First-principles data

[HSE06 on r2SCAN geometries] amorphous indium gallium oxide with an atomic In:Ga ratio of 1:2, H atom (neighbours Ga at 1.72 Å (which has 4 O), In at 2.01 Å (5 O); nearest O at 2.52 and 2.53 Å) at an O vacancy holding one H (charge +1; as H on metal; the missing O was bonded to 1 In and 2 Ga; nearest metals Ga at 1.9 Å, In at 2.3 Å, Ga at 2.5 Å, Ga at 2.8 Å and Ga at 3.5 Å) (remark: such values missed their lab check, which had only other elements; a learned potential made the glass): ²H C_Q = 0.055 MHz, EFG tensor asymmetry = 0.23
[LAK on r2SCAN geometries] a-In–Ga–Zn–O with cation ratio In:Ga:Zn = 1:3:6, H atom (of a hydroxyl; nearest O at 0.976 and 1.76 Å; its O has Zn at 1.95 Å (which has 3 O), Zn at 2.00 Å (4 O), Zn at 2.22 Å (5 O)) at interstitial H (charge -1; as a hydroxyl; nearest metals Zn at 2.4 Å, Ga at 2.4 Å, Zn at 2.5 Å, Zn at 2.6 Å and Ga at 2.6 Å) (remark: such values missed their lab check, which had only other elements; a learned potential made the glass; metals trap two of the electrons, and in HSE06 such forms are almost never as stable as charge +1; includes a lasting rearrangement of the glass): ²H C_Q = 0.251 MHz, EFG tensor asymmetry = 0.02
[HSE06 on r2SCAN geometries] amorphous Ga-Zn oxide (Ga:Zn = 2:1), H atom (neighbours Ga at 1.59 Å (which has 3 O), Ga at 1.99 Å (4 O); nearest O at 2.59 and 2.62 Å) at an O vacancy holding one H (charge +1; as H on metal; the missing O was bonded to 2 Ga and 1 Zn; nearest metals Ga at 1.6 Å, Zn at 2.4 Å, Ga at 2.4 Å, Ga at 3.1 Å and Ga at 3.1 Å) (remark: such values missed their lab check, which had only other elements; a learned potential made the glass): ²H C_Q = 0.075 MHz, EFG tensor asymmetry = 0.28
[DFT (r2SCAN)] a-In–Ga–Zn–O with cation ratio In:Ga:Zn = 1:4:1, H atom (neighbours Zn at 1.72 Å (which has 3 O), Zn at 1.73 Å (3 O), In at 2.36 Å (5 O); nearest O at 2.63 and 2.69 Å) at an O vacancy holding two H (charge 0; as two H on metals; the missing O was bonded to 1 In, 1 Ga and 2 Zn; nearest metals Zn at 1.9 Å, Zn at 2.0 Å, In at 2.2 Å, Ga at 2.3 Å and Ga at 3.6 Å) (remark: such values missed their lab check, which had only other elements; a learned potential made the glass; includes a lasting rearrangement of the glass): ²H C_Q = -0.040 MHz, EFG tensor asymmetry = 0.54
[HSE06 on r2SCAN geometries] amorphous indium gallium oxide with an atomic In:Ga ratio of 3:1, H atom (of a hydroxyl; nearest O at 1.002 and 1.71 Å; its O has Ga at 2.04 Å (which has 5 O), In at 2.17 Å (5 O), In at 2.49 Å (5 O)) at an O vacancy holding two H (charge +2; as one H on metal and a hydroxyl; the missing O was bonded to 3 In and 1 Ga; nearest metals Ga at 2.0 Å, In at 2.1 Å, In at 2.2 Å, In at 2.4 Å and In at 3.6 Å) (remark: such values missed their lab check, which had only other elements; a learned potential made the glass): ²H C_Q = 0.191 MHz, EFG tensor asymmetry = 0.05
[LAK on r2SCAN geometries] amorphous gallium zinc oxide with an atomic Ga:Zn ratio of 1:1, H atom (neighbours Zn at 1.71 Å (which has 3 O), Zn at 1.77 Å (3 O); nearest O at 2.50 and 2.92 Å) at an O vacancy holding two H (charge 0; as two H on metals; the missing O was bonded to 1 Ga and 2 Zn; nearest metals Ga at 1.8 Å, Zn at 2.0 Å, Zn at 2.1 Å, Zn at 2.8 Å and Zn at 3.7 Å) (remark: such values missed their lab check, which had only other elements; a learned potential made the glass): ²H C_Q = -0.038 MHz, EFG tensor asymmetry = 0.82
[HSE06 on r2SCAN geometries] amorphous indium zinc oxide with an atomic In:Zn ratio of 2:1, H atom (neighbours Zn at 1.74 Å (which has 3 O), In at 1.90 Å (5 O); nearest O at 2.46 and 2.48 Å) at an O vacancy with one H 3.8 Å away (charge -1; as H on metal; the missing O was bonded to 3 In and 1 Zn; the metals nearest to the vacant site are Zn at 1.8 Å, In at 1.8 Å, In at 2.2 Å, Zn at 2.9 Å and In at 3.2 Å) (remark: such values missed their lab check, which had only other elements; a learned potential made the glass; it may ionize in a larger cell; metals trap two of the electrons, and in HSE06 such forms are almost never as stable as charge +1): ²H C_Q = 0.055 MHz, EFG tensor asymmetry = 0.38
[DFT (r2SCAN)] amorphous In-Ga-Zn oxide (In:Ga:Zn = 4:1:1), H atom (of a hydroxyl; nearest O at 0.971 and 2.30 Å; its O has Ga at 1.93 Å (which has 5 O), In at 2.25 Å (6 O)) at interstitial H (charge +1; as a hydroxyl; nearest metals Ga at 2.3 Å, Ga at 2.6 Å, In at 2.7 Å, Zn at 3.2 Å and In at 3.2 Å) (remark: such values missed their lab check, which had only other elements; a learned potential made the glass): ²H C_Q = 0.283 MHz, EFG tensor asymmetry = 0.08
[HSE06 on r2SCAN geometries] amorphous indium gallium oxide with an atomic In:Ga ratio of 2:1, H atom (neighbours Ga at 1.66 Å (which has 3 O), In at 2.03 Å (5 O); nearest O at 2.50 and 2.59 Å) at an O vacancy holding one H (charge +1; as H on metal; the missing O was bonded to 2 In and 1 Ga; nearest metals Ga at 1.9 Å, In at 2.1 Å, In at 2.4 Å, Ga at 3.0 Å and In at 3.1 Å) (remark: such values missed their lab check, which had only other elements; a learned potential made the glass): ²H C_Q = 0.057 MHz, EFG tensor asymmetry = 0.45
[HSE06 on r2SCAN geometries] amorphous indium zinc oxide with an atomic In:Zn ratio of 1:3, H atom (neighbours Zn at 1.65 Å (which has 4 O), Zn at 1.68 Å (3 O); nearest O at 2.53 and 2.75 Å) at an O vacancy with one H 3.7 Å away (charge -1; as H on metal; the missing O was bonded to 4 Zn; the metals nearest to the vacant site are Zn at 1.3 Å, Zn at 1.7 Å, Zn at 1.7 Å, Zn at 2.8 Å and In at 3.3 Å) (remark: such values missed their lab check, which had only other elements; a learned potential made the glass; it may ionize in a larger cell; metals trap two of the electrons, and in HSE06 such forms are almost never as stable as charge +1; includes a lasting rearrangement of the glass): ²H C_Q = 0.066 MHz, EFG tensor asymmetry = 0.43
[DFT (r2SCAN)] a-In–Ga–Zn–O with cation ratio In:Ga:Zn = 2:3:1, H atom (of a hydroxyl; nearest O at 1.005 and 1.63 Å; its O has In at 2.19 Å (which has 6 O), In at 2.20 Å (6 O), In at 2.32 Å (5 O)) at interstitial H (charge +1; as a hydroxyl; nearest metals Ga at 2.6 Å, Zn at 2.6 Å, In at 2.7 Å, In at 2.7 Å and In at 2.7 Å) (remark: such values missed their lab check, which had only other elements; a learned potential made the glass; the structure isn't a minimum in HSE06; includes a lasting rearrangement of the glass): ²H C_Q = 0.180 MHz, EFG tensor asymmetry = 0.05
[LAK on r2SCAN geometries] amorphous Ga-Zn oxide (Ga:Zn = 1:5), H atom (neighbours Ga at 1.62 Å (which has 3 O), Zn at 1.81 Å (3 O); nearest O at 2.71 and 2.75 Å) at an O vacancy holding two H (charge 0; as two H on metals; the missing O was bonded to 2 Ga and 1 Zn; nearest metals Ga at 1.8 Å, Zn at 2.0 Å, Ga at 2.8 Å, Zn at 3.2 Å and Zn at 3.3 Å) (remark: such values missed their lab check, which had only other elements; a learned potential made the glass; includes a lasting rearrangement of the glass): ²H C_Q = 0.067 MHz, EFG tensor asymmetry = 0.36
[LAK on r2SCAN geometries] amorphous In-Ga-Zn oxide (In:Ga:Zn = 3:2:1), H atom (of a hydroxyl; nearest O at 0.978 and 1.79 Å; its O has Zn at 2.14 Å (which has 5 O), In at 2.18 Å (5 O), In at 2.36 Å (6 O), In at 2.50 Å (6 O)) at interstitial H (charge +1; as a hydroxyl; nearest metals In at 2.3 Å, In at 2.5 Å, In at 2.6 Å, Zn at 2.7 Å and In at 2.8 Å) (remark: such values missed their lab check, which had only other elements; a learned potential made the glass): ²H C_Q = 0.246 MHz, EFG tensor asymmetry = 0.07
[DFT (r2SCAN)] amorphous In-Ga-Zn oxide (In:Ga:Zn = 2:1:3), H atom (of a hydroxyl; nearest O at 0.966 and 2.37 Å; its O has Zn at 1.94 Å (which has 5 O), Zn at 1.97 Å (5 O)) at interstitial H (charge -1; as a hydroxyl; nearest metals Zn at 2.3 Å, Zn at 2.4 Å, Ga at 2.7 Å, Zn at 2.9 Å and Ga at 3.0 Å) (remark: such values missed their lab check, which had only other elements; a learned potential made the glass; it may ionize in a larger cell; metals trap two of the electrons, and in HSE06 such forms are almost never as stable as charge +1): ²H C_Q = 0.305 MHz, EFG tensor asymmetry = 0.04
[HSE06 on r2SCAN geometries] amorphous In-Zn oxide (In:Zn = 1:1), H atom (neighbours In at 1.76 Å (which has 4 O), In at 2.44 Å (5 O); nearest O at 2.39 and 2.53 Å) at an O vacancy with one H 4.2 Å away (charge +1; as H on metal; the missing O was bonded to 3 In and 1 Zn; the metals nearest to the vacant site are In at 2.0 Å, In at 2.3 Å, In at 2.5 Å, Zn at 2.6 Å and Zn at 2.6 Å) (remark: such values missed their lab check, which had only other elements; a learned potential made the glass): ²H C_Q = 0.059 MHz, EFG tensor asymmetry = 0.07